DFT results

formula & case & method & remark & result \\
\hline
amorphous SiO2 surface bearing 4.1 OH groups per nm² & (dimethylamino)dimethyl(3,3,3-trifluoropropyl)silane adsorbed, 1.45 nm² surface unit cell & transition-state theory on ωB97M-V//r2SCAN+rVV10 & not checked against measurements; one patch of a glass that a learned potential made; the slab has a lower form & Arrhenius parameter E_a of molecular desorption at 250 °C 1.04 eV; log10 of the molecular desorption rate constant in s⁻¹ at 150 °C 7.1; log10 of the molecular desorption rate constant in s⁻¹ at 250 °C 9.5; log10 of the molecular desorption rate constant in s⁻¹ at 350 °C 11.1; log10 of the molecular desorption rate constant in s⁻¹ at 450 °C 12.2 \\
TiN(111) with a full monolayer of O at the next-layer N lattice sites and 1/3 ML H bonded to O & dichlorobis(cyclopentadienyl)hafnium adsorbed, 0.93 nm² surface unit cell & transition-state theory on r2SCAN+rVV10 & not checked against measurements & Arrhenius parameter E_a of molecular desorption at 250 °C 0.97 eV; log10(ν_des / s⁻¹) for desorption of the intact molecule at 250 °C 18.0; log10 of the molecular desorption rate constant in s⁻¹ at 150 °C 6.4; log10 of the molecular desorption rate constant in s⁻¹ at 250 °C 8.6; log10 of the molecular desorption rate constant in s⁻¹ at 350 °C 10.1; log10 of the molecular desorption rate constant in s⁻¹ at 450 °C 11.2 \\
amorphous Al2O3 surface bearing 7.2 OH groups per nm² & isopropoxodimethylaluminium adsorbed on a full inhibitor layer of bis(dimethylamino)dimethylsilane (bound by SiMe2(NMe2)2 + H* → SiC4H12N* + C2H7N; 1.8 per nm²), 1.11 nm² surface unit cell & transition-state theory on ωB97M-V//r2SCAN+rVV10 & not checked against measurements; one patch of a glass that a learned potential made; the slab has a lower form; with estimated vibrations & Arrhenius parameter E_a of molecular desorption at 250 °C 1.95 eV; log10 of the molecular desorption rate constant in s⁻¹ at 150 °C -1.8; log10 of the molecular desorption rate constant in s⁻¹ at 250 °C 2.6; log10 of the molecular desorption rate constant in s⁻¹ at 350 °C 5.6 \\
a-Si3N4 with 4.3 NH2/nm² and 4.3 NH/nm² & tetrakis(dimethylamido)hafnium adsorbed on a full inhibitor layer of HCOOH (bound by HCOOH + NH2* → CHO2* + NH3; 4.3 per nm²), 1.16 nm² surface unit cell & transition-state theory on r2SCAN+rVV10 & not checked against measurements; one patch of a glass that a learned potential made; the slab has a lower form; with estimated vibrations & Arrhenius parameter E_a of molecular desorption at 250 °C 0.99 eV; log10(ν_des / s⁻¹) for desorption of the intact molecule at 250 °C 21.4; log10 of the molecular desorption rate constant in s⁻¹ at 150 °C 9.6; log10 of the molecular desorption rate constant in s⁻¹ at 250 °C 11.9 \\